Simulation summary

Al₄SnSiSe₂ (I4̄, tetragonal) by LDA => directional harmonic mean hole mass ⟨1/m_h*⟩⁻¹ 0.465 m0, energy of mixing ΔE_mix (reference states: Al₂SiSe and Al₂SnSe, both in space group I4̄2d) 10.93 meV per atom
Sr2SiGeO6 (P21) by PBE0 => computed minimum direct band gap 6.695 eV
RuCu4Al5 (P4/mmm) by SOGGA => volume per atom 12.9 Å³ per atom
Ge₅SSe₃Te (R3m, rhombohedral), +1% biaxial strain in (0001), no Poisson relaxation by HSEsol => computed band gap 0.58 eV
Ag₂Sb (Fm3̄m, cubic) by SevenNet-l3i5 (machine-learned potential) (remark: without LO-TO splitting) => highest optical phonon frequency at Γ 97 cm^-1
Pb2GeSn (P3m1), -2.4% biaxial strain in the (0001) plane by HSE06 => computed band gap 0.00 eV
AgCd₂GaS₄ (I4̄2m, tetragonal) by PET-OMat-S (machine-learned potential) (remark: without LO-TO splitting) => highest optical phonon frequency at Γ 315 cm^-1
NaAcSbH (P-6m2), +2% uniaxial strain along [0001] by r2SCAN => volume per atom 24.1 Å³ per atom
Y₃Co₂Ga (P4/mmm, tetragonal), -2.25% biaxial strain in (001), no Poisson relaxation by PBEsol+DMFT => largest paramagnetic-state d-shell local moment at long times 0.533 Bohr magnetons, largest instantaneous d-electron local moment 1.511 Bohr magnetons, quasiparticle mass enhancement 1.998
GaAlB2N4 (Pm) by PBEsol => v_L (polycrystal) 10.60 km/s, polycrystalline shear wave velocity 6.275 km/s, Debye temperature derived from elastic moduli 1026 K
BiSbSeTe2 (P2/m) by PET-OMAD-S+D3(BJ) (machine-learned potential) => volume per atom 28.9 Å³ per atom
SnWS₄ (P2/m, monoclinic) by rVV10 => lowest optical phonon frequency at Γ (imaginary shown as negative) -53.56 cm^-1
Al₆As₅Sb (P3m1, trigonal), ε_biax = +3% in the (0001) plane by r2SCAN => lattice parameter along the a axis 4.194 Å, unit-cell edge length c 19.71 Å, density 3.641 g/cm^3, average nearest-neighbor distance ⟨d_NN⟩ 2.481 Å, minimum first-shell coordination distance d_min of Al 2.462 Å, distance from aluminum to the furthest atom in its first coordination sphere 2.664 Å
Ba₂TlVO₆ (Fm3̄m, cubic) by r2SCAN => conduction-band effective mass 0.32 m0
Pd3Au (I4/mmm), -0.75% biaxial strain in the (100) plane by HSE06 => volume per atom 15.6 Å³ per atom
ferroelectric orthorhombic zirconium dioxide, ε_biax = -0.5% in the (010) plane by r2SCAN => static dielectric constant κ 25.3; vs lab value: ZrO2 (phase not stated): static permittivity = 25 (gate dielectric)
Ba₂AgCu (P4/mmm, tetragonal) by HSE06 => computed band gap 0.00 eV
LuBiO₃ (R3c, rhombohedral) by PBEsol => static dielectric constant κ 41.3
NbMo₂CN₂ (Amm2, orthorhombic) by HSE06 => DOS near E_F (about ±0.2 eV) 0.295 states/eV per atom
Al4GaN3O3 (Pmm2) by r2SCAN => static dielectric constant κ 6.9
LiAgB₂S₄ (I4̄, tetragonal) by LAK => computed band gap 2.72 eV
VGa (Cmcm, orthorhombic) by r2SCAN => lowest optical phonon frequency at Γ (imaginary shown as negative) -27.24 cm^-1
Ti₂ZnGa (I4/mmm, tetragonal) by MACE-MPA-0 (machine-learned potential) => elastic constant C44 106.3 GPa, isotropic Poisson ratio (VRH) 0.276, v_L (polycrystal) 5.768 km/s, polycrystalline shear wave velocity 3.210 km/s, Debye temperature derived from elastic moduli 425.7 K
Ca₂IrPt₃ (R3̄m, rhombohedral) by r²SCAN+SOC => DOS near E_F (about ±0.2 eV) 0.403 states/eV per atom